First-principles data

Calculations on the step TiBr4* + H* → TiBr3* + HBr* on Al3Ti(110) with Al termination with harmonic transition-state theory on RPBE//rev-vdW-DF2 (remark: the program warned about an electronic state; only an estimate, as no saddle converged) yield a base-10 logarithm of the per-site forward rate constant in s⁻¹ at 200 °C and unit coverages of -0.2, a base-10 logarithm of the per-site forward rate constant in s⁻¹ at 300 °C and unit coverages of 2.3, a base-10 logarithm of the per-site forward rate constant in s⁻¹ at 400 °C and unit coverages of 4.1 and a common logarithm of the rate constant of the back reaction in s⁻¹ per site, at 300 °C and unit coverages of 11.0.

Calculations on the formation of Mo(NH)F* and HF* from Mo(NH)F2* and H* on the (001) facet of β-Mo2N terminated by both molybdenum and nitrogen with harmonic transition-state theory on optB88-vdW//rev-vdW-DF2 (remark: the same calculation in rev-vdW-DF2 missed its lab check on barriers) yield a base-10 logarithm of the per-site forward rate constant in s⁻¹ at 200 °C and unit coverages of -2.6, a base-10 logarithm of the per-site forward rate constant in s⁻¹ at 300 °C and unit coverages of 0.2, a base-10 logarithm of the per-site forward rate constant in s⁻¹ at 400 °C and unit coverages of 2.2 and a common logarithm of the rate constant of the back reaction in s⁻¹ per site, at 300 °C and unit coverages of 11.8.

With harmonic transition-state theory on RPBE//rev-vdW-DF2, we obtain for the reaction Ru(PhEt)* → Ru(cyclo[C(CH2CH2)CHCHCHCHCH])* + H* on Ru(10-15) (PhEt: ethylbenzene) a log10(kf/s⁻¹) at 200 °C of 9.3, a log10(kf/s⁻¹) at 300 °C of 9.9, a log10(kf/s⁻¹) at 400 °C of 10.3 and a common logarithm of the rate constant of the back reaction in s⁻¹ per site, at 300 °C and unit coverages of 6.2.

Calculations on the reaction CHCHCHCHC* → CHCHCH* + CHC* on Si-terminated PtSi(011) (axes b < a < c) with harmonic transition-state theory on RPBE//rev-vdW-DF2 (remark: the surface itself rearranges) yield a log10(kf/s⁻¹) at 200 °C of -3.9, a log10(kf/s⁻¹) at 300 °C of -0.8 and a log10(kf/s⁻¹) at 400 °C of 1.4.

Calculations on the loss of one H atom from adsorbed AlH2I to the Al/Ni-terminated NiAl(110) surface, leaving AlHI* and H* with harmonic transition-state theory on optB88-vdW//rev-vdW-DF2 (remark: the same calculation in rev-vdW-DF2 missed its lab check on barriers) yield a log10(kf/s⁻¹) at 200 °C of 13.0, a log10(kf/s⁻¹) at 300 °C of 13.1, a log10(kf/s⁻¹) at 400 °C of 13.1, a common logarithm of the rate constant of the back reaction in s⁻¹ per site, at 300 °C and unit coverages of 11.2 and a log10 of the reactive uptake coefficient per gas-surface collision at T = 300 °C of 0.0.

Calculations on the reaction SiCl4* → SiCl3* + Cl* on Si-terminated tetragonal MoSi2(112) with harmonic transition-state theory on r2SCAN+rVV10//rev-vdW-DF2 (remark: the same calculation in rev-vdW-DF2 missed its lab check on barriers) yield a log10(kf/s⁻¹) at 200 °C of 2.5, a log10(kf/s⁻¹) at 300 °C of 4.3, a log10(kf/s⁻¹) at 400 °C of 5.5, a common logarithm of the rate constant of the back reaction in s⁻¹ per site, at 300 °C and unit coverages of -9.3 and a log10 of the reactive uptake coefficient per gas-surface collision at T = 300 °C of -8.1.

Calculations on the splitting of surface-bound PH into adsorbed hydrogen and phosphorus atoms on Al-terminated RuAl(100) with harmonic transition-state theory on RPBE//rev-vdW-DF2 yield a log10(kf/s⁻¹) at 200 °C of 12.2, a log10(kf/s⁻¹) at 300 °C of 12.4, a log10(kf/s⁻¹) at 400 °C of 12.5 and a common logarithm of the rate constant of the back reaction in s⁻¹ per site, at 300 °C and unit coverages of 5.2.

With harmonic transition-state theory on optB88-vdW//rev-vdW-DF2, we obtain for the step SiH4* + F* → SiH3* + HF* on Mo(110) with a preadsorbed F coverage of 10.7 nm⁻² (1.12 nm² cell) (remark: the same calculation in rev-vdW-DF2 missed its lab check on clean surfaces' barriers; the layer rearranges into a higher form than its reference, and a lower one may exist; an adsorbed state may be short-lived; it may split as it lands; the layer has a lower arrangement that the search missed; the barrier may be too high, as the path starts above the reactants' lowest state; only an estimate, as no saddle converged) a base-10 logarithm of the per-site forward rate constant in s⁻¹ at 200 °C and unit coverages of -4.9, a base-10 logarithm of the per-site forward rate constant in s⁻¹ at 300 °C and unit coverages of -1.7 and a base-10 logarithm of the per-site forward rate constant in s⁻¹ at 400 °C and unit coverages of 0.4.

Calculations on the reaction Al(Me-amd)(CH3)2* → Al(Me-amd)(CH3)* + CH3* on Ni(111) (Me-amd: N,N'-dimethylacetamidinate) with harmonic transition-state theory on rev-vdW-DF2 (remark: this method missed its lab check on barriers) yield a log10(kf/s⁻¹) at 200 °C of 12.0, a log10(kf/s⁻¹) at 300 °C of 12.0, a log10(kf/s⁻¹) at 400 °C of 12.1, a common logarithm of the rate constant of the back reaction in s⁻¹ per site, at 300 °C and unit coverages of 7.6 and a log10 of the reactive uptake coefficient per gas-surface collision at T = 300 °C of 0.0.

With harmonic transition-state theory on rev-vdW-DF2, we obtain for Ta(CH2)* → Ta* + CH2* on the Al-terminated (110) surface of Al3Ta (remark: this method missed its lab check on barriers; the saddle has no imaginary mode on a rigid slab) a log10(kf/s⁻¹) at 200 °C of -5.1, a log10(kf/s⁻¹) at 300 °C of -2.1, a log10(kf/s⁻¹) at 400 °C of -0.1 and a common logarithm of the rate constant of the back reaction in s⁻¹ per site, at 300 °C and unit coverages of 4.6.

Calculations on the reaction CHCHCHO* → CHCHCH* + O* on Cu(111) with harmonic transition-state theory on rev-vdW-DF2 (remark: this method missed its lab check on barriers) yield a log10(kf/s⁻¹) at 200 °C of -3.4, a log10(kf/s⁻¹) at 300 °C of -0.6, a log10(kf/s⁻¹) at 400 °C of 1.3 and a common logarithm of the rate constant of the back reaction in s⁻¹ per site, at 300 °C and unit coverages of 5.4.

Calculations on surface decomposition of CHNH* to CNH* + H* on the Si termination of Mo3Si(110) with harmonic transition-state theory on optB88-vdW//rev-vdW-DF2 (remark: the same calculation in rev-vdW-DF2 missed its lab check on barriers) yield a log10(kf/s⁻¹) at 200 °C of 3.0, a log10(kf/s⁻¹) at 300 °C of 4.9, a log10(kf/s⁻¹) at 400 °C of 6.2 and a common logarithm of the rate constant of the back reaction in s⁻¹ per site, at 300 °C and unit coverages of 8.0.

Calculations on the reaction SiH2F* → SiH2* + F* on W(110) with harmonic transition-state theory on optB88-vdW//rev-vdW-DF2 (remark: the same calculation in rev-vdW-DF2 missed its lab check on barriers) yield a log10(kf/s⁻¹) at 200 °C of 5.7, a log10(kf/s⁻¹) at 300 °C of 7.0, a log10(kf/s⁻¹) at 400 °C of 7.9 and a common logarithm of the rate constant of the back reaction in s⁻¹ per site, at 300 °C and unit coverages of 8.1.

Calculations on the loss of one H atom from adsorbed AlH(CH2CHCH2) to the Al/Co-terminated CoAl(110) surface, leaving Al(CH2CHCH2)* and H* with harmonic transition-state theory on RPBE//rev-vdW-DF2 yield a log10(kf/s⁻¹) at 200 °C of 12.9, a log10(kf/s⁻¹) at 300 °C of 13.0, a log10(kf/s⁻¹) at 400 °C of 13.0 and a common logarithm of the rate constant of the back reaction in s⁻¹ per site, at 300 °C and unit coverages of 8.4.

With harmonic transition-state theory on r2SCAN+rVV10//rev-vdW-DF2, we obtain for the reaction Al(CH3CH(CH2)CH3)2Cl* → Al(CH3CH(CH2)CH3)Cl* + CH3CH(CH2)CH3* on Al-terminated θ-CuAl2(001) (remark: the same calculation in rev-vdW-DF2 missed its lab check on barriers) a log10(kf/s⁻¹) at 200 °C of 7.3, a log10(kf/s⁻¹) at 300 °C of 8.2, a log10(kf/s⁻¹) at 400 °C of 8.8, a common logarithm of the rate constant of the back reaction in s⁻¹ per site, at 300 °C and unit coverages of 7.6 and a log10 of the reactive uptake coefficient per gas-surface collision at T = 300 °C of 0.0.

Calculations on surface decomposition of Ni(CH2CHCH2)2* to Ni(CH2CHCH2)(CH2CHCH)* + H* on the Si termination of NiSi2(111) with harmonic transition-state theory on RPBE//rev-vdW-DF2 yield a log10(kf/s⁻¹) at 200 °C of -0.3, a log10(kf/s⁻¹) at 300 °C of 2.0, a log10(kf/s⁻¹) at 400 °C of 3.7, a common logarithm of the rate constant of the back reaction in s⁻¹ per site, at 300 °C and unit coverages of 3.1 and a log10 of the reactive uptake coefficient per gas-surface collision at T = 300 °C of -3.3.